DFT results

Y$_{2}$CoAg (space group P4/mmm), substitutional Ni impurity at the Co site ($\mathrm{Ni_{Co}}$), site fraction 1/8 | HSE | near-Fermi-level density of states (DOS, window half-width ≈ 0.4 eV): 0.539 states/eV per atom | degree of spin polarisation around E$_{F}$: 10.14 % | net spin magnetic moment per cell: 8.365 μB | maximum spin magnetic moment on a single atom: 1.820 μB
YScHf$_{2}$P$_{4}$ (space group P2/m) | SCAN+rVV10 | near-Fermi-level density of states (DOS, window half-width ≈ 0.4 eV): 0.323 states/eV per atom